Nb3S5 in P1, holes by HSE06 with spin–orbit coupling -> peak thermoelectric power factor per relaxation time at 300 K 1.6 ×10¹⁰ W/(m K² s), peak thermoelectric power factor per relaxation time at 600 K 4.8 ×10¹⁰ W/(m K² s), peak thermoelectric power factor per relaxation time at 900 K 8.8 ×10¹⁰ W/(m K² s)
Cd4Al6O12Te in I-43m by r²SCAN -> root-mean-square displacement of Cd along one axis at 298 K 0.098 angstrom, root-mean-square displacement of Al along one axis at 298 K 0.077 angstrom, root-mean-square displacement of O along one axis at 298 K 0.097 angstrom, root-mean-square displacement of Te along one axis at 298 K 0.102 angstrom